formula; symmetry; method; lowest optical-branch frequency at the BZ center (negative for an imaginary mode) [cm-1]
Ca6NiSb2; P-62m; DFT-PBEsol; 73.46
ZrTiZnGa; I-4m2; PET-MAD-S 1.6 (machine-learned potential); 142.0
BaRhCu2; R-3m; PET-OMAD-S (machine-learned potential); 51.41
InAl3As3Sb; P3m1; PET-OMat-S (machine-learned potential); 41.34
Ba2SrCa; F-43m; PET-MAD-S 1.6 (machine-learned potential); 68.18
MgYAu4Zn2; R-3m; MACE-MPA-0 (machine-learned potential); 47.46
Ti4SnC2Se; P-6m2; DFT-PBEsol; 81.63
YHfNi2Al4; Amm2; PET-OMat-S (machine-learned potential); 104.3
Mg3Pd4Al2; P-3m1; SevenNet-0 (machine-learned potential); 53.05
Au3Cu7; C2/m; PET-OMat-S (machine-learned potential); 60.09
BaHfAs2; R-3m; PET-OMat-S (machine-learned potential); 77.23
SrZn2AlSi; I4mm; DFT-PBEsol; 83.86